| compound | space group | case | method | remark | result |
|---|---|---|---|---|---|
| amorphous InGaZnO4 (a-InGaZnO4) | - | O atom (bonded to 1 In and 2 Ga; 2.52 Å from the defect) at an O vacancy holding one H (charge -1; as H on metal; the missing O was bonded to 3 In and 1 Ga; nearest metals Ga at 2.0 Å, Ga at 2.2 Å, In at 2.3 Å, In at 2.3 Å and In at 2.9 Å) | LAK on r2SCAN geometries | such values missed their lab check; a learned potential made the glass; metals trap two of the electrons, and in HSE06 such forms are almost never as stable as charge +1; includes a lasting rearrangement of the glass | quadrupole coupling C_Q of ¹⁷O 6.25 MHz |
| alpha-quartz SiO2 | P3221 | Pb on Si's site, charge +1, spin 1/2, about C1 symmetry, nucleus: Si with 4 O at 1.60 to 1.64 Å, 3.79 Å from the atom with the most spin | r2SCAN on HSE06 geometries | HSE06, which gave the structure, may spread the hole too far; the isotropic part lacks core polarization | isotropic ²⁹Si hyperfine coupling a 5.75 MHz; axial ²⁹Si hyperfine coupling b (A∥ = a + 2b) -0.37 MHz |